Computed values

Al on Si's site in alpha-quartz SiO2 (space group P3221) (charge -1) was studied in DFT-r2SCAN, where its O Bader charge averaged over 4 atoms located 1.7 Å from the center of the defect equals -1.61 e, its Si Bader charge averaged over 4 atoms located 3.1 Å from the center of the defect equals 3.22 e, its O Bader charge averaged over 3 atoms located 3.5 Å from the center of the defect equals -1.62 e, its O Bader charge averaged over 3 atoms located 3.6 Å from the center of the defect equals -1.62 e and its net Bader charge of one oxygen atom located 4.0 Å from the centre of the defect equals -1.62 e.
A complex of an oxygen-site vacancy and substitutional magnesium on the gallium site in beta-Ga<sub>2</sub>O<sub>3</sub> (space group C2/m, #12) (net charge -1, O and Ga sites with O–Ga bond lengths of 1.84–1.94 Å (×3) and 1.94–2.07 Å (×6) respectively) was studied in DFT-r2SCAN (remark: the vacancy's electrons may be shared out unevenly), where its O Bader charge averaged over 2 atoms located 3.7 Å from the center of the defect equals -1.30 e and its O Bader charge averaged over 2 atoms located 3.8 Å from the center of the defect equals -1.31 e.
A surface O atom (bonded to 4 In; 1.8 Å below the surface's top heavy atom; one of 12 alike) of clean In<sub>2</sub>O<sub>3</sub>(111) (bixbyite, space group Ia-3) was studied in r2SCAN on r2SCAN+rVV10 geometries, where its Q<sub>Bader</sub> of O (ground state) equals -1.28 e, its q<sub>Bader</sub>(O) with the core hole (hole charge included) equals -0.82 e and its range of initial-state O 1s core-level shifts among like atoms (max − min) equals 0.76 eV.
Within DFT-r2SCAN, substitutional titanium on the hafnium site in HfZrO<sub>4</sub> (space group Pc, #7) (polar orthorhombic phase, Hf and Zr in alternate (001) planes, charge 0, atom: O with 1 Ti at 1.87 Å, 1 Hf at 2.21 Å and 1 Zr at 2.26 Å, 1.9 Å from the defect) is found to have a QTAIM atomic charge of O in the ground state of -1.24 e and a Bader charge difference Δq of O (defective minus pristine crystal) of 0.08 e.
Substitutional rhodium on the aluminum site in α-Al<sub>2</sub>O<sub>3</sub> (space group R-3c, #167) (charge state 0) was studied in DFT-r2SCAN, where its O Bader charge averaged over 6 atoms located 2.0 Å from the center of the defect equals -1.48 e, its net Bader charge of one aluminum atom located 2.6 Å from the centre of the defect equals 2.51 e, its Al Bader charge averaged over 3 atoms located 2.8 Å from the center of the defect equals 2.51 e, its O Bader charge averaged over 3 atoms located 3.2 Å from the center of the defect equals -1.67 e and its Al Bader charge averaged over 3 atoms located 3.3 Å from the center of the defect equals 2.51 e.
A surface O atom (bonded to N of the adsorbate; 2.7 Å above the adsorbate-free surface's top heavy atom) beside reacted NF3 (split into NO (with O from the slab, with no bond to the surface) and 3 × F (on Zr)) on bare m-ZrO<sub>2</sub>(-111) surface (surface concentration Γ = 0.75 nm⁻²) was studied in r2SCAN on r2SCAN+rVV10 geometries (remark: other products may be lower), where its Q<sub>Bader</sub> of O (ground state) equals -0.59 e.
An O atom (bonded to H and C; donating an H bond to O) of intact adsorbed HCOOH on p(2×2)-O/Ir(111) (0.25 ML, fcc hollow) (surface concentration Γ = 0.98 nm⁻²) was studied in r2SCAN on r2SCAN+rVV10 geometries, where its Q<sub>Bader</sub> of O (ground state) equals -1.22 e, its q<sub>Bader</sub>(O) with the core hole (hole charge included) equals -0.74 e and its Bader electron gain ΔN of the adsorbate in response to core ionization (overestimates the transferred charge) equals 0.51.
Within DFT-r2SCAN, a complex of an interstitial hydrogen atom and substitutional titanium on the hafnium site in monoclinic HfO<sub>2</sub> (space group P2<sub>1</sub>/c, #14) (charge state +1) is found to have a net Bader charge of one oxygen atom located 1.2 Å from the centre of the defect of -1.32 e, an O Bader charge averaged over 2 atoms located 1.9 Å from the center of the defect of -1.33 e, a net Bader charge of one oxygen atom located 2.2 Å from the centre of the defect of -1.25 e, a net Bader charge of one oxygen atom located 2.5 Å from the centre of the defect of -1.20 e, a net Bader charge of one oxygen atom located 2.8 Å from the centre of the defect of -1.29 e and a net Bader charge of one hafnium atom located 2.9 Å from the centre of the defect of 2.66 e.
Within r2SCAN on r2SCAN+rVV10 geometries, a surface O atom (bonded to H, In and Zn; donating an H bond to O; 0.5 Å below the surface's top heavy atom) of amorphous InGaZnO<sub>4</sub> surface with OH at an areal density of 6.9 nm⁻² (remark: one small patch, and a learned potential made the glass; the surface is metastable, as it has a lower form) is found to have a Q<sub>Bader</sub> of O (ground state) of -1.28 e and a q<sub>Bader</sub>(O) with the core hole (hole charge included) of -0.80 e.
A hafnium-site vacancy in HfSiO<sub>4</sub> (space group I4<sub>1</sub>/amd, #141) (charge state 0) was studied in DFT-r2SCAN, where its O Bader charge averaged over 2 atoms located 1.9 Å from the center of the defect equals -0.79 e, its O Bader charge averaged over 2 atoms located 2.2 Å from the center of the defect equals -1.43 e, its O Bader charge averaged over 2 atoms located 2.3 Å from the center of the defect equals -0.84 e, its O Bader charge averaged over 2 atoms located 2.5 Å from the center of the defect equals -1.45 e, its Si Bader charge averaged over 2 atoms located 3.0 Å from the center of the defect equals 3.18 e and its Si Bader charge averaged over 2 atoms located 3.5 Å from the center of the defect equals 3.17 e.
An O atom (in ClMoO2; bonded to Mo) of the adsorbed product of the step MoO2Cl2 → MoO2Cl* + Cl* on Si(100)-p(2×2) (clean, buckled dimers) (surface concentration Γ = 0.85 nm⁻²) was studied in r2SCAN on r2SCAN+rVV10 geometries (remark: the product may have lower forms; less sure, as electrons probably drifted into a level that the hole pulls down), where its q<sub>Bader</sub>(O) with the core hole (hole charge included) equals -0.51 e and its Bader electron gain ΔN of the adsorbate in response to core ionization (overestimates the transferred charge) equals 0.63.
Substitutional gold on the zinc site in ZnO (charge state -1) was studied in DFT-r2SCAN, where its O Bader charge averaged over 2 atoms located 2.1 Å from the center of the defect equals -1.15 e, its O Bader charge averaged over 2 atoms located 2.7 Å from the center of the defect equals -1.25 e, its net Bader charge of one zinc atom located 2.7 Å from the centre of the defect equals 1.27 e, its Zn Bader charge averaged over 3 atoms located 2.8 Å from the center of the defect equals 1.27 e, its net Bader charge of one oxygen atom located 3.0 Å from the centre of the defect equals -1.26 e and its net Bader charge of one oxygen atom located 3.1 Å from the centre of the defect equals -1.27 e.
A complex of an aluminum-site vacancy and substitutional oxygen on the nitrogen site in AlN (charge -2, atom: O with 3 Al at 1.81 to 1.82 Å, part of the defect) was studied in DFT-r2SCAN, where its QTAIM atomic charge of O in the ground state equals -1.69 e.
An O atom (bonded to H and C; donating an H bond to O) of intact adsorbed acetylacetone (enol) on clean Cu(111) surface (surface concentration Γ = 1.14 nm⁻²) was studied in r2SCAN on r2SCAN+rVV10 geometries, where its Q<sub>Bader</sub> of O (ground state) equals -1.24 e, its q<sub>Bader</sub>(O) with the core hole (hole charge included) equals -0.78 e and its Bader electron gain ΔN of the adsorbate in response to core ionization (overestimates the transferred charge) equals 0.67.
Within r2SCAN on r2SCAN+rVV10 geometries, a surface O atom (bonded to 2 H and 2 La; donating an H bond to O, donating an H bond to S; 0.1 Å above the adsorbate-free surface's top heavy atom) beside reacted EtSH (split into C2H5S (on La) and H (on O)) on hydroxylated (0001) surface of hexagonal La<sub>2</sub>O<sub>3</sub> with 10.0 OH groups per nm² (surface concentration Γ = 0.83 nm⁻²) (remark: one of several forms of this termination; the surface is metastable, as it has a lower form; other products may be lower) is found to have a Q<sub>Bader</sub> of O (ground state) of -1.38 e.
Within DFT-r2SCAN, Ti on Y's site in cubic Y2O3 (space group Ia-3) (charge +1, on the Y site with 6 O at 2.28 Å, atom: O with 1 Ti at 2.03 Å and 3 Y at 2.32 to 2.37 Å, 2.0 Å from the defect) is found to have a QTAIM atomic charge of O in the ground state of -1.39 e and a Bader charge difference Δq of O (defective minus pristine crystal) of 0.08 e.
Within DFT-r2SCAN, a complex of an indium-site vacancy and substitutional oxygen on the phosphorus site in InP (charge -2, atom: O with 3 In at 2.17 Å, part of the defect) is found to have a QTAIM atomic charge of O in the ground state of -1.11 e.
An O atom (bonded to H and Si, and to Ru of the surface) of intact adsorbed SiMe3(OH) on clean Ru(0001) surface (surface concentration Γ = 0.99 nm⁻²) was studied in r2SCAN on r2SCAN+rVV10 geometries, where its Q<sub>Bader</sub> of O (ground state) equals -1.44 e, its q<sub>Bader</sub>(O) with the core hole (hole charge included) equals -1.00 e and its Bader electron gain ΔN of the adsorbate in response to core ionization (overestimates the transferred charge) equals 0.44.
Within r2SCAN on r2SCAN+rVV10 geometries, a surface O atom (bonded to W; level with the surface's top heavy atom; one of 4 alike) of bare m-WO<sub>3</sub>(001) surface is found to have a Q<sub>Bader</sub> of O (ground state) of -0.78 e and a q<sub>Bader</sub>(O) with the core hole (hole charge included) of -0.50 e.
An O atom (bonded to C and Sn; one of 2 alike) of gaseous bis(1-dimethylamino-2-methyl-2-propoxo)tin (Sn(dmamp)2) (single molecule in vacuum) was studied in r2SCAN on r2SCAN+rVV10 geometries, where its Q<sub>Bader</sub> of O (ground state) equals -1.22 e, its q<sub>Bader</sub>(O) with the core hole (hole charge included) equals -0.72 e and its range of initial-state O 1s core-level shifts among like atoms (max − min) equals 0.06 eV.
An O atom (in C2H5O2; bonded to C, and to Si of the surface) of reacted acetic acid (turned into C2H5O2 (with H from the slab, on Si)) on Si<sub>0.5</sub>Ge<sub>0.5</sub>(100)-(2×1) slab whose dimer atoms each carry one H (surface concentration Γ = 0.82 nm⁻²) was studied in r2SCAN on r2SCAN+rVV10 geometries (remark: one random arrangement of the alloy; other products may be lower), where its Q<sub>Bader</sub> of O (ground state) equals -1.40 e, its q<sub>Bader</sub>(O) with the core hole (hole charge included) equals -0.81 e and its Bader electron gain ΔN of the adsorbate in response to core ionization (overestimates the transferred charge) equals 0.21.
Within DFT-r2SCAN, an O atom (bonded to 1 Si at 1.66 Å and 2 Hf at 2.23 to 2.27 Å; bonded to the added Si; 2.0 Å into the amorphous HfO2 from the electrode's outer plane) at Si on Ti's site (0.9 Å outside the electrode's outer plane) in a stack of amorphous HfO<sub>2</sub> capacitor with TiN(001) electrodes and 5.2 excess O atoms per nm² (remark: one small model of the interface; the stack has a lower, rebuilt form; includes a wider rearrangement of the stack; atoms move off their sites) is found to have a topological (Bader) charge of O in the ground state of -1.54 e and an electron gain Δn at the core-hole site (bands within ~1 eV of E<sub>F</sub>) of 0.00.